Calculated properties

When K2CuNbSe4 [Fddd, no. 70] is calculated with HSE06 (remark: doubtful: it includes the strain energy of another functional's geometry), the formation energy is -1.1 eV/atom. We ran r²SCAN+rVV10 on the Al8Si (101) surface [I4/mmm, no. 139] (film thickness 7.2 Å) and found that its work function is 4.3 eV. We ran MS-B86bl on a two-dimensional (2D) nanosheet of MnC2O6 [R-3, no. 148] (1L) and found that its largest spin moment on one atom is 2.803 μB. We ran SevenNet-l3i5 (machine-learned potential) on the IrNiCu2 (110) surface [P4mm, no. 99] (film thickness 3.7 Å) and found that its surface energy is 1.7 J/m2. When PbAt2 [Cmc21, no. 36] is calculated with LDA, the shear modulus (Hill average) is 8.01 GPa, the Young's modulus (Hill average) is 20.83 GPa and the Poisson's ratio (Hill average) is 0.300. When Co8BC3 [C2/m, no. 12] is calculated with MACE-MPA-0 (machine-learned potential), the volume is 9 Å³/atom. We ran PBEsol on Pt4Pd3 [Immm] (remark: without LO-TO splitting) and found that its highest zone-center phonon frequency is 211 cm-1. We ran mBEEF on the beta-dysprosium dihydride (110) surface (film thickness 3.7 Å) and found that its net magnetic moment is 1.6 μB/atom. When the (101) surface of La5Ag4Cu [P4/mmm] (7.2 Å film) is calculated with HSE06, the calculated band gap is 0.0 eV. When Cu2ZnAlGa [Fmm2, no. 42] is calculated with r2SCAN, the density of states within about 0.4 eV of the Fermi level is 0.250 states/eV per atom and the energy of mixing from Cu2ZnAl2 and Cu2ZnGa2 in the Pmmn structure is 1.629 meV/atom. We ran PBEsol on the Mn2Fe2Co (10-11) surface [R-3m, no. 166] (film thickness 8.4 Å) (remark: doubtful) and found that its density of states within about 0.2 eV of the Fermi level is 1.330 states/eV per atom, its spin polarisation near the Fermi level is -19.04 % and its largest spin moment on one atom is 2.652 μB. We ran SevenNet-l3i5 (machine-learned potential) on Mg3FeO4 [Pm-3m, no. 221] and found that its energy of mixing from FeO and MgO in the Fm-3m structure is 87.60 meV/atom. We ran HISS on a (010) slab of calcium zirconate (CaZrO3) (ca. 10 Å thick, in the ordered crystal's own setting, outermost Ca sites occupied by Mg) and found that its calculated smallest direct gap is 4.837 eV. We ran PBEsol+SOC on the MnCo2 (010) surface [Cmcm, no. 63] (film thickness 6.3 Å) and found that its density of states within about 0.2 eV of the Fermi level is 1.567 states/eV per atom, its largest spin moment on one atom is 1.099 μB and its largest orbital moment on one atom, in size is 0.076 μB. We ran HSE06 on the AgIBr2 (100) surface [C2/m, no. 12] (film thickness 11.0 Å) and found that its ionization energy is 6.4 eV. We ran HSE06 on SmMoO4Cl [C2/m] (remark: doubtful) and found that its calculated widest gap near the Fermi level is 3.229 eV. We ran HSE06 on Ca at the Hf position in hafnium oxide (HfO2) [Pca21, no. 29] (site fraction 1/8) and found that its calculated widest gap near the Fermi level is 3.811 eV, its calculated gap between filled and empty levels is 1.694 eV, its net spin moment of the cell is 2 μB and its largest spin moment on one atom is 0.580 μB. In the lab, undoped HfO2 (monoclinic, P21/c) shows a band gap of 5.7 eV. We ran HSE06 on Sc3Pd2AlGa3 [P-6] and found that its volume is 18 Å³/atom. When a neutral vacant Al site in Rh3CuAl2 [P4/mmm, no. 123] (24-atom supercell) is calculated with PBEsol, the density of states within about 0.4 eV of the Fermi level is 0.794 states/eV per atom. When the (100) surface of YMoN3 [Ama2] (5.6 Å film) is calculated with HSE06, the calculated band gap is 2.3 eV. We ran OFR2 on the neutral Se self-interstitial in scandium(III) selenide (Sc2Se3) [P-31c, no. 163] (40-site supercell, μ_Se at the Se-rich limit) (remark: doubtful: it includes the strain energy of another functional's geometry) and found that its formation energy is 1.2 eV. When a neutral vacant Mo site (next to 2 Cr, 8 Ir and 2 Mo) in Mo2CrIr5 [Amm2, no. 38] (32-atom supercell) is calculated with r2SCAN, the mean outward shift of the defect site's first shell of neighbours is -0.022 Å and the largest shift of a host atom is 0.065 Å. We ran r2SCAN on the full-Heusler MnPd2Sn (110) surface (film thickness 4.5 Å) and found that its net magnetic moment is 1.2 μB/atom. When a neutral vacant In site in CaAuAgIn [F-43m, no. 216] (pure-element reservoirs, 32-atom supercell) is calculated with r²SCAN+SOC (remark: doubtful: it includes the strain energy of another functional's geometry), the formation energy is 1.6 eV.